When an O atom (neighbours Ga at 1.85 Å (which has 4 O), In at 2.10 Å (6 O), In at 2.18 Å (3 O); 3.72 Å from the defect) at an O vacancy holding one H (charge 0; as H on metal; the missing O was bonded to 1 In, 1 Ga and 1 Zn; nearest metals In at 2.1 Å, Zn at 2.1 Å, Ga at 3.0 Å, Ga at 3.5 Å and Zn at 3.7 Å) in a-InGaZnO4 at a low density of 4.75 g/cm³ is calculated with LAK on r2SCAN geometries (remark: a learned potential made the glass; this form is never the stable one in HSE06), the net s spin on the atom (in its PAW sphere) is 0.008 electrons and the net p spin on the atom (in its PAW sphere) is 0.057 electrons. We ran r2SCAN on an H atom (neighbours In at 2.01 Å (which has 5 O), In at 2.25 Å (4 O), In at 2.28 Å (4 O); nearest O at 2.65 and 2.74 Å) at an O vacancy holding one H (charge 0; as H on metal; the missing O was bonded to 3 In and 1 Zn; nearest metals In at 2.0 Å, In at 2.1 Å, In at 2.4 Å, Zn at 2.5 Å and Zn at 3.5 Å) in amorphous In-Ga-Zn oxide (In:Ga:Zn = 2:1:1) (remark: a learned potential made the glass; it may ionize in a larger cell; this form is never the stable one in HSE06) and found that its net s spin on the atom (in its PAW sphere) is 0.043 electrons. When a Zn atom (neighbours O at 1.95, 1.97 and 1.97 Å; nearest metal Zn at 2.72 Å; 2.11 Å from the defect) at an O vacancy (charge +1; the missing O was bonded to 4 Zn; nearest metals Zn at 1.8 Å, Zn at 2.1 Å, Zn at 3.1 Å, Zn at 3.2 Å and In at 3.4 Å) in amorphous In-Ga-Zn oxide (In:Ga:Zn = 1:1:4) is calculated with r2SCAN (remark: a learned potential made the glass; it may ionize in a larger cell; this form is never the stable one in HSE06), the net s spin on the atom (in its PAW sphere) is 0.054 electrons, the net p spin on the atom (in its PAW sphere) is 0.049 electrons and the net d spin on the atom (in its PAW sphere) is 0.003 electrons. We ran LAK on r2SCAN geometries on a Ga atom (neighbours O at 1.84, 1.85, 1.86 and 1.92 Å; nearest metal Zn at 2.82 Å; 4.86 Å from the defect) at an O vacancy with one H 3.6 Å away (charge 0; as H on metal; the missing O was bonded to 1 Ga and 3 Zn; the metals nearest to the vacant site are Zn at 1.4 Å, Ga at 1.8 Å, Ga at 3.2 Å, Zn at 3.4 Å and Ga at 3.6 Å) in amorphous In-Ga-Zn oxide (In:Ga:Zn = 1:3:2) (remark: a learned potential made the glass; this form is never the stable one in HSE06) and found that its net s spin on the atom (in its PAW sphere) is 0.004 electrons, its net p spin on the atom (in its PAW sphere) is 0.004 electrons and its net d spin on the atom (in its PAW sphere) is 0.001 electrons. We ran LAK on r2SCAN geometries on an In atom (neighbours O at 2.08, 2.08, 2.21, 2.24, 2.32 and 2.45 Å; nearest metal Zn at 2.96 Å; 7.18 Å from the defect) at an O vacancy holding one H (charge 0; as H on metal; the missing O was bonded to 2 Ga and 1 Zn; nearest metals Ga at 1.5 Å, Zn at 2.0 Å, In at 3.0 Å, Zn at 3.2 Å and Zn at 3.3 Å) in amorphous indium gallium zinc oxide with an atomic ratio of In:Ga:Zn = 1:1:2 (remark: a learned potential made the glass; this form is never the stable one in HSE06) and found that its net s spin on the atom (in its PAW sphere) is 0.002 electrons, its net p spin on the atom (in its PAW sphere) is 0.002 electrons and its net d spin on the atom (in its PAW sphere) is 0.001 electrons.